Simulation summary

compound; case; method; remark; E(0/-1) − E_V, with E_V of In0.5Ga0.5As [eV]
normal As–As bond plus 2 extra F atoms near the interface of Al2O3 with As-terminated In0.5Ga0.5As(001); 1.2 Å into the In0.5Ga0.5As from interface 2, the lower As-terminated (001) face of In0.5Ga0.5As against Al2O3; TASK; "one site in one model; one charge is only metastable; the passivant doesn't stay bonded at the defect; includes a wider rearrangement of the stack; the same calculation in HSE06 missed its lab check"; -0.36